When SnSe2 (P-3m1) is measured, the formation enthalpy is -124.7 kJ/mol (298 K). We ran PBE on SnSe2 (P-3m1) and found that its formation energy per atom is -0.34 eV per atom. We ran r²SCAN on VNiB2 (Pnma) and found that its formation energy per atom is -0.46 eV per atom. When monoclinic Al4 Hf1 O8 (C2/m) is calculated with HSE06, the average volume per atom is 10.7 Å³ per atom. When orthorhombic neptunium diselenide (Cmcm) is calculated with r²SCAN, the average volume per atom is 25.6 Å³ per atom. We ran PBE on trigonal Li2 N2 Ti1 (P3̄m1) and found that its formation energy per atom is -1.05 eV per atom. We ran r2SCANh on tetragonal I2 La2 N2 Zn1 (I4̄m2) and found that its formation energy per atom is -1.36 eV per atom. We ran PBE on Li2MgGe (F-43m) and found that its formation energy per atom is -0.34 eV per atom. When monoclinic Cl1 Cs1 Cu2 F5 (Cc) is calculated with r²SCAN, the average volume per atom is 16.5 Å³ per atom. When trigonal Ca5 Ni1 Sr3 (P3m1) (NSP calculation) is calculated with r²SCAN, the ρ is 2.24 g/cm³, the atomisation energy per atom is 2.27 eV per atom and the density of states at the Fermi energy is 0.862 per eV per atom. When tetragonal F1 N1 Re1 (I4/m) is calculated with PBE, the formation energy per atom is -0.55 eV per atom. When trigonal As3 Mn2 O12 Pr1 (P3) is calculated with r²SCAN, the ρ is 5.49 g/cm³ and the decomposition energy ΔEd (compound minus competing phases) is 31 meV atom⁻¹. When trigonal lithium hexahydroxoplatinate(IV) (P3̄) is calculated with r2SCAN+D4, the magnetic moment per atom is 0.00 μB per atom. We ran r2SCAN+U+V (U and V by linear response) on VOF (P41212) (element: V) and found that its maximum atomic moment m_max within r²SCAN+U+V is 1.54 μB. When tetragonal Ir4 Ni4 Si1 Ta1 (P4̄m2) is calculated with r²SCAN, the average volume per atom is 12.6 Å³ per atom. When trigonal F6 Na1 Pb2 Tl1 (P3m1) is calculated with r²SCAN, the magnetic moment per atom is 0.00 μB per atom. We ran DD-r2SCANH with spin-orbit coupling on HgBrCl (Pnma) and found that its theoretical energy band gap is 4.45 eV.